Simulation summary

| Formula | Space group | Method | Remark | BN–BP mixing energy (P63mc endmembers as reference) [meV atom⁻¹] |
|---|---|---|---|---|
| monoclinic B2PN | Cm | DFT-PBE | doubtful: it includes the strain energy of another functional's geometry | 513.0 |